Simulation summary

pair of neutral O and Re atoms in vacuum, lowest electronic state found, relative to the separated-atom limit
functional: scalar-relativistic MP2
remark: not checked against measurements; lacks spin-orbit coupling, which matters here
interaction energy ΔE_int at 0.8 Å: 143.7 eV
interaction energy ΔE_int at 0.9 Å: 79.71 eV
interaction energy ΔE_int at 1 Å: 43.53 eV
interaction energy ΔE_int at 1.1 Å: 21.86 eV
interaction energy ΔE_int at 1.2 Å: 8.794 eV
interaction energy ΔE_int at 1.3 Å: 1.149 eV

gaseous MoO(OB(OSiH3)2)(OH)Br2
functional: ωB97X-D3(BJ)
molecular dipole moment: 1.90 D

Pca2_1 ZrO2:(Y,Ti) with 6.25% Y and 3.12% Ti on the cation sublattice and 1.56% charge-compensating V_O on the O sublattice, unstressed, one Zr29Y2TiO63 special quasi-random structure, single-domain, long axis labelled 1, positive 3 along the polarization relative to the fluorite parent phase
functional: r²SCAN+rVV10
remark: not checked against measurements; functionals disagree widely
effective piezoelectric coefficient d33,f of a clamped film along c: -3.90 pm/V

pristine am-InGaZnO4 surface, Mo atom (bonded to 6 C) of intact adsorbed Mo(CO)6, coverage 0.86 × 10¹⁴ cm⁻²
functional: r²SCAN ΔSCF on r²SCAN+rVV10 geometries
remark: its lab check passed, but had no case like this; one small patch, and a learned potential made the glass; its calibration, in a metal, may not carry over; less sure for a transition metal in a compound
Mo 3d5/2 XPS peak position on a binding-energy scale zeroed at the adsorbate-free surface's vacuum level and calibrated with one measured line: 234.68 eV

amorphous In-Ga-Zn-O (In:Ga:Zn = 2:1:1), Ga atom (bonded to 4 O; 2.80 Å from the defect) at an O vacancy holding two H (charge +2; as one H on metal and a hydroxyl; the missing O was bonded to 2 In and 2 Zn; nearest metals Zn at 1.9 Å, In at 2.2 Å, In at 2.2 Å, Zn at 2.6 Å and Zn at 3.5 Å)
functional: LAK on r²SCAN geometries
remark: such values missed their lab check; a learned potential made the glass
nuclear quadrupole coupling constant C_Q of ⁷¹Ga: -20.5 MHz

CH3CCH2(a) → CH3CCH(a) + H(a) on the Mo(110) facet
functional: harmonic transition-state theory on RPBE//rev-vdW-DF2
remark: no saddle, as the path falls straight to the products
log10(k_rev/s⁻¹) at 300 °C, per site at unit coverages: 1.9

orthorhombic Al6Re (Cmcm), antisite Al on the Re sublattice
functional: DFT (r2SCAN)
Ω_rel (supercell size: 224 sites): 3.6 Å³
shortest defect–Al distance: 2.60 Å
Δr(Al), displacement of the defect atom from the site centre: 0.18 Å

excess Zn atom in non-crystalline Ta36Si14N50, relaxation started from the biggest holes in the network, averaged over sites
functional: DFT (r2SCAN)
remark: this method missed its lab check; a learned potential made the glass; other atoms move most in some hops; the glass settled further at some sites; a lower path may be missing; single hops understate the barrier to diffusion
E_m of the easiest single hop: 1.47 eV
dissolution energy at the saddle point of the lowest-barrier hop, relative to bulk Zn: 2.27 eV

4H-silicon carbide, complex of a vacancy on the Si sublattice and antisite C on the Si sublattice, 4H polytype, charge -3, spin 1/2, on the hexagonal site of Si and the quasi-cubic site of Si, about Cs symmetry, nucleus: C with 4 Si at 1.87 to 1.91 Å, 2.91 Å from the atom with the most spin, mean of 2 alike
functional: hybrid DFT (HSE06)
¹³C Fermi contact term a: 22.4 MHz
dipolar ¹³C hyperfine coupling constant T (A∥ = a_iso + 2T): 3.41 MHz
local spin population from Voronoi analysis: 0.033 electrons
spin-up minus spin-down s occupation in the atom's PAW sphere: 0.004 electrons
PAW-sphere p spin population of the atom: 0.017 electrons

(101) face of alpha-cristobalite SiO2 carrying 4.9 hydroxyls per square nanometre as single silanols, C atom (in C7H12HfNS; bonded to H, 2 C and Hf; one of 5 alike) of the adsorbed product of the step O-Hf(C5H5)(NMe2)2* + H2S → O-Hf(C5H5)(NMe2)(SH)* + HNMe2 (earlier: HfCp(NMe2)3 binds at O-H and loses NMe2 as HNMe2), coverage 0.61 × 10¹⁴ cm⁻²
functional: r²SCAN ΔSCF on r²SCAN+rVV10 geometries
remark: not checked against measurements; the product may have lower forms
C 1s chemical shift ΔE_b against C with H, 2 C and Hf neighbours in HfCp(NMe2)3 vapour: 0.46 eV
initial-state part of the C 1s shift (relative to C bonded to H, 2 C and Hf in gaseous HfCp(NMe2)3): 0.95 eV
final-state (screening) part of the C 1s shift (relative to C bonded to H, 2 C and Hf in gaseous HfCp(NMe2)3): -0.49 eV

H/Si(110) (H-capped everywhere but the reacting site), band of the antisymmetric C-H stretch of CH3 bonded to Si (2 modes per cell) at the reacting site after the step SiH3CH3(g) → SiH2CH3* + H* (at two bonded surface atoms (bare Si and bare Si)), slab model with a cell area of 1.3 nm²
functional: rev-vdW-DF2
remark: the product may have lower forms
intensity-weighted mean harmonic frequency: 3016 cm-1

a-Al2O3 (7.2 OH/nm²), In atom (bonded to 3 C, and to O of the surface) of intact adsorbed InMe3, coverage 0.90 × 10¹⁴ cm⁻²
functional: PBEsol ΔSCF on r²SCAN+rVV10 geometries
remark: its lab check passed, but had no case like this; one small patch, and a learned potential made the glass; the surface is metastable, as it has a lower form; its calibration, in a metal, may not carry over; at best metastable, as a reacted form is lower; a bond of the surface opens
In 3d5/2 XPS peak position on a binding-energy scale zeroed at the adsorbate-free surface's vacuum level and calibrated with one measured line: 448.46 eV

a 5-atom Ta cluster on bare TiN(100), lowest form found, unreacted with the surface
functional: RPBE
remark: the same calculation in r2SCAN+rVV10 missed its lab check
−E_form per atom of the adsorbed cluster, relative to isolated adatoms (positive = stable): 2.17 eV
reaction energy for cluster(N) → cluster(N−1) + isolated adatom, all adsorbed: 2.29 eV
formation energy per atom relative to the bulk metal: 1.88 eV
cluster binding energy per atom with respect to atoms in vacuum (> 0 if bound): 5.60 eV
energy to split into supported clusters of 3 and 2 atoms: 3.59 eV

the aqueous equilibrium [TeO(OH)2(H2O)] + Cl⁻ + H2O + H⁺ ⇌ [TeCl(OH)3(H2O)2]
functional: r²SCAN-D4/SMD//B3LYP-D4 with no outer waters and a literature proton hydration energy
remark: not checked against measurements, and ωB97M-V/SMD's mean absolute error on binding constants is 8.1 log units
log K_eq at 25 °C: 9.3

reaction Rh(acac)(cod)* + O* → Rh(cod)* + CH3C(O)2CHC(CH3)O* on Rh(111), acac: acetylacetonate, cod: 1,5-cyclooctadiene
functional: rev-vdW-DF2
remark: this method missed its lab check; the saddle is only one stage's, and another may be higher; DFT didn't follow the whole path
activation energy relative to the separately adsorbed reactants: 1.28 eV

the aqueous cleavage of the Si-H bond of SiH(SiH3)2-H (a cluster model of silicon) by F⁻, no further explicit waters, etchant at 1 mol/L
functional: LC-ωPBE-D3(BJ)/SMD//B3LYP-D4
remark: this method missed its lab check; with so few waters the separated reactants lie too high, so the etchant seems too reactive
relative Gibbs energy of the pre-reactive complex (25 °C, separated reactants as zero): 17.6 kJ/mol
free energy of the product complex with respect to the isolated reactants at 25 °C: 75.8 kJ/mol

Pca2_1 Hf0.5Zr0.5O2:(Al,Ga) with 3.12% Al and 3.12% Ga on the cation sublattice and 1.56% charge-compensating V_O on the O sublattice, 0 GPa, Hf15Zr15AlGaO63 quasirandom supercell, single configuration
functional: DFT-LDA
ε_r^S (static, mean): 25.0
ε_11^S (static, a = long axis): 21.0
constant-strain static dielectric constant, b-axis component: 25.4
clamped static relative permittivity along the polar axis c: 28.7

a-HfO2 (6.7 OH/nm²), reaction O-[C8H11O2Si]* + Hf(NMe2)4 → O-Hf(NMe2)3* + [C8H11O2Si]NMe2* (Hf(NMe2)4 = tetrakis(dimethylamido)hafnium) at a full inhibitor layer of trimethoxy(phenyl)silane (bound by SiPh(OMe)3 + H* → SiC8H11O2* + CH4O; 2.5 per nm²), less one molecule per cell,, 1.19 nm² periodic slab model
functional: HSE06-D3(BJ)//r²SCAN+rVV10
remark: not checked against measurements; an unconfirmed saddle; one patch of a glass that a learned potential made; the reference layer relaxed to a lower form
transition-state level, with the zero of energy at the separated reactants: 0.52 eV
reaction barrier from the adsorbed state: 1.57 eV

the reaction SiICH2CHCH2* → CH2CHCH2* + SiI* on Si-terminated NiSi2(111)
functional: RPBE//rev-vdW-DF2
remark: not checked against measurements
reaction energy at infinite separation of the adsorbed species: 0.30 eV

BN(C(CH3)(NCH3))(CH3) adsorbed on Ir(111)
functional: RPBE//rev-vdW-DF2
remark: the same calculation in rev-vdW-DF2 missed its lab check
ΔE_form (ref. BH3(g), NH3(g), CH4(g), H2(g)): 2.64 eV

monoclinic zirconia (P2_1/c), complex of a Ge-for-Zr substitution and a F-for-O substitution, charge -1, on the O site with 3 Zr at 2.05 to 2.16 Å, atom: F with 2 Zr at 2.08 to 2.21 Å, 1 Ge at 2.38 Å and 1 O at 2.47 Å, part of the defect
functional: HSE06 ΔSCF on r²SCAN geometries
remark: such values missed their lab check, which had only other elements
F 1s core-level shift with respect to F_O in the +1 charge state: -1.26 eV

C vacancy with N in place of Si beside it near the interface of SiO2 on the polar faces of 4H-SiC, distance from interface 1 3.8 Å, within 4H-SiC, (0001) Si-face in contact with SiO2
functional: HISS
remark: one site in one model; the defect moves or rebonds away from this site; includes a wider rearrangement of the stack; a broken-symmetry spin state; not checked against measurements
passivation reaction energy (negative if exothermic) exchanging atoms with N2 molecules and Si (Fermi level at mid-gap of 4H-SiC): -0.24 eV

B3 (zinc blende) Al0.75Sc0.25N substitutionally doped with 4.17 cation% Be and 4.17 anion% O, 0 GPa, Al34Sc12Be2N46O2 quasirandom supercell, single configuration
functional: r²SCAN+rVV10
remark: the same calculation in HSE06 missed its lab check
theoretical energy gap (counting any defect levels): 3.29 eV

clean NiAl(110), recoil ejection of Al from the surface, kick along the outward normal to the Al atom, which has 6 Al-Ni and 4 Al-Al bonds to the surface and is outermost, 0.92 nm² cell at 0 K, one trajectory after a recoil of 6.623 eV
functional: r²SCAN molecular dynamics
magnetic moment from the spin density inside the Al's atomic spheres at a simulation time of 72.89 fs: 0.00 Bohr magnetons
magnetic moment from the spin density inside the Al's atomic spheres at a simulation time of 87.97 fs: 0.00 Bohr magnetons

the gas-phase ion-pair formation e⁻ + HfOI → HfI⁺ + O⁻ + e⁻
functional: B2GP-PLYP-D3(BJ)//ωB97X-D3(BJ)
remark: not checked against measurements
thermodynamic threshold (T = 0 K): 13.21 eV

tetragonal titanium aluminide (P4/mmm), B hopping between interstitial positions, ∥ [001], fastest axis
functional: r²SCAN+rVV10 + harmonic transition-state theory on rescaled r²SCAN geometries and vibrations
remark: not checked against measurements; run without spin, though r2SCAN would give the crystal moments
base-10 logarithm of the diffusivity D (m²/s) at 100 °C: -35.4
base-10 logarithm of the diffusivity D (m²/s) at 400 °C: -21.9
base-10 logarithm of the diffusivity D (m²/s) at 800 °C: -15.7
diffusion E_a (local Arrhenius slope, 400 °C): 2.24 eV
log₁₀[D₀/(m² s⁻¹)] at 400 °C: -5.1

HBr-covered rutile TiO2(110) (7.8 HBr/nm², initially bare), in-plane supercell area: 1.15 nm2
functional: r²SCAN+rVV10
remark: sensitive to the slab's thickness
mean Bader charge before modification of surface O bonded to 1 H of the added atoms: -1.04 e
avg. Bader partial charge, surface O carrying 1 added H, after modification: -1.23 e
average backbond length to Ti before the modification for surface O bound to 1 of the added H (intact backbonds only): 1.817 Å
mean interatomic distance along intact O–Ti back bonds in the modified surface, for surface O binding 1 added H: 1.970 Å

the gas-phase dissociative electron attachment e⁻ + BH3(SMe2) → BH2(SMe2)⁻ (as loosely held pieces) + H
functional: PBE0-D3(BJ)//ωB97X-D3(BJ)
remark: not checked against measurements
thermodynamic threshold (T = 0 K): 2.51 eV

gas-phase reaction SnF4(NMe3) → SnF4 + NMe3
functional: a collision-limit estimate on ωB97M-V//PBE0-D3(BJ)
remark: not checked against measurements
log10 of the upper-bound first-order rate constant (s⁻¹) in the high-pressure limit at 200 °C: 3.1
log10 of the upper-bound first-order rate constant (s⁻¹) in the high-pressure limit at 300 °C: 5.8
log10 of the upper-bound first-order rate constant (s⁻¹) in the high-pressure limit at 400 °C: 7.7

monoclinic molybdenum diarsenide (C2/m), r2SCAN-relaxed structure, b < c < a
functional: DFT (PBEsol)
v_F (Fermi-surface average): 4.10 ×10⁵ m/s

triclinic ordered Hf0.5Zr0.5O2 (P-1), Br-for-O substitution, ordered alloy, Wyckoff position 2i with 1 Hf, 2 Zr and 1 O neighbors at an average distance of 2.20 Å
functional: r²SCAN with HSE06 band edges + a polaron self-interaction correction
remark: the host's gap may be too narrow; this method missed its lab check
(0/+1) charge transition level above the VBM: 4.60 eV
(0/+1) charge transition level below the CBM: 0.78 eV

[InCl(H2O)5]2+ = [InCl(OH)(H2O)4]+ + H+ (aqueous)
functional: LC-ωPBE-D3(BJ)/SMD//B3LYP-D4 with no outer waters and a literature proton hydration energy
remark: the same calculation in ωB97M-V/SMD missed its lab check; the method's mean absolute error on like measurements is 4.1 log units
acid dissociation exponent at 25 °C: 3.2